tetragonal Pt2Si (I4/mmm) (under [100] uniaxial tensile stress) was studied in r2SCAN meta-GGA, where its length of the most stretched Pt–Si bond at 0% tensile strain equals 2.471 angstrom, its length of the most stretched Pt–Si bond at 1% tensile strain equals 2.481 angstrom, its length of the most stretched Pt–Si bond at 2.5% tensile strain equals 2.499 angstrom, its length of the most stretched Pt–Si bond at 5% tensile strain equals 2.530 angstrom, its length of the most stretched Pt–Si bond at 7.5% tensile strain equals 2.563 angstrom and its length of the most stretched Pt–Si bond at 8.8% tensile strain equals 2.580 angstrom.